Calculated properties

Q: What does r2SCAN give for CePt$_5$Sb [R$\bar{3}$m, rhombohedral]?
A: The ρ is 15.84 g cm⁻³, the E$_{compound}$ − E$_{competing}$ phases is 27 meV/atom, the E$_{coh}$ is 5.73 eV atom⁻¹ and the Fermi-level density of states is 0.54 per eV per atom.

Q: What does PBE give for Zr$_2$CoAl$_3$ [R$\bar{3}$m, rhombohedral]?
A: The ρ is 5.37 g cm⁻³, the E$_{compound}$ − E$_{competing}$ phases is 29 meV/atom, the E$_{coh}$ is 5.14 eV atom⁻¹ and the Fermi-level density of states is 0.99 per eV per atom.